Simulation summary

At the transition-state theory on rev-vdW-DF2//r2SCAN+rVV10 level, the reaction O-H* + MoCl5 → O-MoCl4* + HCl at a full inhibitor layer of acetylacetone (enol) (bound by Hacac + OH* → C5H7O2* + H2O; 3.6 per nm²) on amorphous Al2O3 with 7.2 OH/nm² (10 Pa gas pressure, 1.11 nm² cell) (remark: not checked against measurements; a surface atom is drawn up, over an unknown barrier; an unconfirmed saddle; one patch of a glass that a learned potential made; the adsorbed precursor is ionized, so this holds only at about one per cell; the slab has a lower form; with estimated vibrations) shows a log10 of the net rate per site in s⁻¹, ignoring competing reactions (250 °C) of -13.9, a log10 of the net rate per site in s⁻¹, ignoring competing reactions (400 °C) of -11.3 and a log10 of the net rate per site in s⁻¹, ignoring competing reactions (550 °C) of -9.7.
At the transition-state theory on rev-vdW-DF2//r2SCAN+rVV10 level, the reaction RuO4 → RuO3* + O* at a full inhibitor layer of pyrrole (bound by pyrrole → C4H4N* + ½ H2; 4.0 per nm²) on Cu (111), bare (10 Pa gas pressure, 1.48 nm² cell) (remark: not checked against measurements; its electronic state is in doubt; the inhibitors move aside, over an unknown barrier; the product can fall back, so it assumes a further step that takes 1 s; with estimated vibrations) shows a log10 of the net rate per site in s⁻¹, ignoring competing reactions (150 °C) of -7.0, a log10 of the net rate per site in s⁻¹, ignoring competing reactions (250 °C) of -5.5 and a log10 of the net rate per site in s⁻¹, ignoring competing reactions (350 °C) of -4.5.
According to transition-state theory on optB88-vdW//r2SCAN+rVV10, the reaction Hacac → acac* + H* (by O-H scission, opening one of the surface's Si-O bonds; Hacac = acetylacetone (enol)) on amorphous SiO2 with 4.1 OH/nm² (10 Pa gas pressure, 1.45 nm² cell) (remark: r2SCAN+rVV10 missed its lab check on sticking probabilities; one patch of a glass that a learned potential made; the product can fall back, so it assumes a further step that takes 1 s; the slab has a lower form; with estimated vibrations) has a log10 of the net rate per site in s⁻¹, ignoring competing reactions (150 °C) of -4.3, a log10 of the net rate per site in s⁻¹, ignoring competing reactions (250 °C) of -5.3, a log10 of the net rate per site in s⁻¹, ignoring competing reactions (350 °C) of -6.9 and a log10 of the net rate per site in s⁻¹, ignoring competing reactions (450 °C) of -8.0.
At the transition-state theory on r2SCAN+rVV10 level, the reaction [C6H15O3Si]* + HfCp(NMe2)3 → NMe2* + [C6H15O3Si]Hf(C5H5)(NMe2)2* (HfCp(NMe2)3 = (cyclopentadienyl)tris(dimethylamido)hafnium) at a full inhibitor layer of trimethoxy(propyl)silane (bound by Si(nPr)(OMe)3 → SiC6H15O3* + ½ H2; 1.9 per nm²) on Ru (0001), bare (10 Pa gas pressure, 1.57 nm² cell) (remark: not checked against measurements; an unconfirmed saddle; the product can fall back, so it assumes a further step that takes 1 s; with estimated vibrations) shows a log10 of the net rate per site in s⁻¹, ignoring competing reactions (150 °C) of -26.0, a log10 of the net rate per site in s⁻¹, ignoring competing reactions (250 °C) of -23.6 and a log10 of the net rate per site in s⁻¹, ignoring competing reactions (350 °C) of -23.1.
According to transition-state theory on HSE06-D3(BJ)//r2SCAN+rVV10, the reaction O-H* + MoF6 → O-MoF5* + HF (with that O pulled off the surface in the product's settled form) on amorphous TiO2 with 4.1 OH/nm² (10 Pa gas pressure, 1.46 nm² cell) (remark: r2SCAN+rVV10 missed its lab check on sticking probabilities; a higher saddle may lie on the way; an unconfirmed saddle; one patch of a glass that a learned potential made; with estimated vibrations) has a log10 of the net rate per site in s⁻¹, ignoring competing reactions (150 °C) of 2.1, a log10 of the net rate per site in s⁻¹, ignoring competing reactions (250 °C) of 1.7, a log10 of the net rate per site in s⁻¹, ignoring competing reactions (350 °C) of 1.4 and a log10 of the net rate per site in s⁻¹, ignoring competing reactions (450 °C) of 1.3.
According to transition-state theory on HSE06-D3(BJ)//r2SCAN+rVV10, the reaction O-H* + HfCl4 → O-HfCl3* + HCl at a full inhibitor layer of butylamine (bound by BuNH2 + OH* → C4H10N* + H2O; 4.2 per nm²), less one molecule per cell, on amorphous HfO2 with 6.7 OH/nm² (10 Pa gas pressure, 1.19 nm² cell) (remark: not checked against measurements; an unconfirmed saddle; one patch of a glass that a learned potential made; the separated products may be too high; with estimated vibrations) has a log10 of the net rate per site in s⁻¹, ignoring competing reactions (150 °C) of -0.4, a log10 of the net rate per site in s⁻¹, ignoring competing reactions (250 °C) of 2.2 and a log10 of the net rate per site in s⁻¹, ignoring competing reactions (350 °C) of 3.7.
According to transition-state theory on ωB97M-V//r2SCAN+rVV10, the reaction N-H* + HfCp(NMe2)3 → N-Hf(C5H5)(NMe2)2* + HNMe2 (HfCp(NMe2)3 = (cyclopentadienyl)tris(dimethylamido)hafnium) at a full inhibitor layer of butanoic acid (bound by nPrCOOH + NH2* → C4H7O2* + NH3; 4.3 per nm²) on amorphous Si3N4 film surface with NH2 and NH site densities of 4.3 and 4.3 nm⁻², respectively (10 Pa gas pressure, 1.16 nm² cell) (remark: not checked against measurements; from a constrained structure, not a true saddle; its edge-sharing tetrahedra may be unusually reactive; one patch of a glass that a learned potential made; the final products' energy is unknown; the slab has a lower form; with estimated vibrations) has a log10 of the net rate per site in s⁻¹, ignoring competing reactions (150 °C) of -55.7, a log10 of the net rate per site in s⁻¹, ignoring competing reactions (250 °C) of -45.9 and a log10 of the net rate per site in s⁻¹, ignoring competing reactions (350 °C) of -39.2.
According to transition-state theory on optB88-vdW//r2SCAN+rVV10, the reaction [C4H12NSi]* + Hf(NMe2)4 → NMe2* + [C4H12NSi]Hf(NMe2)3* (Hf(NMe2)4 = tetrakis(dimethylamido)hafnium) at a full inhibitor layer of bis(dimethylamino)dimethylsilane (bound by SiMe2(NMe2)2 → SiC4H12N* + C2H6N*; 1.1 per nm²), less one molecule per cell, on clean (100)-oriented TiN surface (10 Pa gas pressure, 1.78 nm² cell) (remark: not checked against measurements; from a constrained structure, not a true saddle; its electronic state is in doubt; the final products' energy is unknown; with estimated vibrations) has a log10 of the net rate per site in s⁻¹, ignoring competing reactions (150 °C) of -46.7, a log10 of the net rate per site in s⁻¹, ignoring competing reactions (250 °C) of -35.2 and a log10 of the net rate per site in s⁻¹, ignoring competing reactions (350 °C) of -27.5.
According to transition-state theory on rev-vdW-DF2//r2SCAN+rVV10, the reaction Si-H* + SiMe3(NMe2) → Si-SiMe3* + HNMe2 (SiMe3(NMe2) = (dimethylamino)trimethylsilane) on Si0.5Ge0.5(100)-2×1 surface with one hydrogen atom bonded to each end of every dimer (10 Pa gas pressure, 1.22 nm² cell) (remark: this method missed its lab check on sticking probabilities; one random arrangement of the alloy; with estimated vibrations) has a log10 of the net rate per site in s⁻¹, ignoring competing reactions (150 °C) of -12.6, a log10 of the net rate per site in s⁻¹, ignoring competing reactions (250 °C) of -10.5, a log10 of the net rate per site in s⁻¹, ignoring competing reactions (350 °C) of -9.1 and a log10 of the net rate per site in s⁻¹, ignoring competing reactions (450 °C) of -8.1.
According to transition-state theory on rev-vdW-DF2//r2SCAN+rVV10, the reaction [C4H7O]* + Ru(tmm)(CO)3 → [C4H7O]Ru(tmm)(CO)2* + CO (Ru(tmm)(CO)3 = tricarbonyl(trimethylenemethane)ruthenium) at a full inhibitor layer of butanal (bound by butanal → C4H7O* + ½ H2; 5.9 per nm²) on Mo (110), bare (10 Pa gas pressure, 1.54 nm² cell) (remark: not checked against measurements; a structure isn't fully relaxed; from a constrained structure, not a true saddle; the final products' energy is unknown; with estimated vibrations) has a log10 of the net rate per site in s⁻¹, ignoring competing reactions (150 °C) of -58.2, a log10 of the net rate per site in s⁻¹, ignoring competing reactions (250 °C) of -47.6 and a log10 of the net rate per site in s⁻¹, ignoring competing reactions (350 °C) of -40.5.
According to transition-state theory on r2SCAN+rVV10, the reaction Hf(NEtMe)4 → C12H31HfN4* + H* (by C-H scission; Hf(NEtMe)4 = tetrakis(ethylmethylamido)hafnium) on bare Pt(111) (1.07 nm² cell, gas at 10 Pa) (remark: this method missed its lab check on sticking probabilities; assumes that the H is carried off; crowded by its periodic images; its electronic state is in doubt; with estimated vibrations) has a log10 of the net rate per site in s⁻¹, ignoring competing reactions (150 °C) of 4.1, a log10 of the net rate per site in s⁻¹, ignoring competing reactions (250 °C) of 4.1, a log10 of the net rate per site in s⁻¹, ignoring competing reactions (350 °C) of 4.0 and a log10 of the net rate per site in s⁻¹, ignoring competing reactions (450 °C) of 4.0.
According to transition-state theory on optB88-vdW//r2SCAN+rVV10, the reaction MoCp2H2 → C10H11Mo* + H* (by C-H scission; MoCp2H2 = bis(cyclopentadienyl)dihydridomolybdenum) on Co (0001), bare (10 Pa gas pressure, 0.84 nm² cell) (remark: r2SCAN+rVV10 missed its lab check on sticking probabilities; a higher saddle may lie on the way; assumes that the H is carried off; crowded by its periodic images; the adsorbed molecule has a nearly broken bond; with estimated vibrations) has a log10 of the net rate per site in s⁻¹, ignoring competing reactions (150 °C) of 4.2, a log10 of the net rate per site in s⁻¹, ignoring competing reactions (250 °C) of 4.2, a log10 of the net rate per site in s⁻¹, ignoring competing reactions (350 °C) of 4.1 and a log10 of the net rate per site in s⁻¹, ignoring competing reactions (450 °C) of 4.1.